First-principles data

free-standing (100) slab of antipolar orthorhombic (Pbca) ZrO2 with 6 cation layers, indices for (a, b, c) = (10.1, 5.3, 5.1) Å, 2 H2O(ads) per 27 Å² on each side by r2SCAN+rVV10 (remark: not checked against measurements; sensitive to the arrangement of H; the k-mesh can miss a band edge) => electron affinity E_vac − EC (bulk EC, avg. of both faces) 2.97 eV
3-cation-layer brookite TiO2(010) slab in vacuum, hkl relative to a 9.2 Å × 5.4 Å × 5.1 Å cell, unpassivated by r2SCAN+rVV10 (remark: not checked against measurements; the k-mesh can miss a band edge) => electron affinity E_vac − EC (bulk EC, avg. of both faces) 4.61 eV
slab model of the orthorhombic Pca21 HfO2 (101) surface (free-standing, 4 cation layers), polarization along the c axis, (1×2) surface cell, 1 O²⁻ added to the positive side and 1 removed from the negative side per 73 Å² by one-shot HSE06 on r2SCAN+rVV10 orbitals and geometries (remark: not checked against measurements; it may have no barrier to the lower form; only metastable; the k-mesh can miss a band edge) => electron affinity E_vac − EC (bulk EC, surface with positive bound polarization charge) 1.62 eV, E_vac − E_CBM(bulk) at the negative polar face 1.65 eV
slab model of the orthorhombic Pca21 Hf0.5Zr0.5O2 (111) surface (free-standing, 5 cation layers), polar axis along [001], Hf and Zr ordered in alternate layers, 1×2 supercell, F⁻ adsorbates (positive face) paired with substitutional F_O (negative face), 3 of each per 91 Å² by one-shot HSE06 on r2SCAN+rVV10 orbitals and geometries (remark: not checked against measurements; the k-mesh can miss a band edge) => electron affinity E_vac − EC (bulk EC, surface with positive bound polarization charge) 2.20 eV, E_vac − E_CBM(bulk) at the negative polar face 1.61 eV
substrate-free alpha-Al2O3 film (R-3c corundum) with (0001) orientation and 8 layers of cations, 4.8 × 4.8 × 13.0 Å cell setting, bare surfaces, lateral lattice parameters relaxed, areas from the unrelaxed slab by r2SCAN+rVV10 (remark: not checked against measurements; the k-mesh can miss a band edge) => electron affinity E_vac − EC (bulk EC, avg. of both faces) -0.21 eV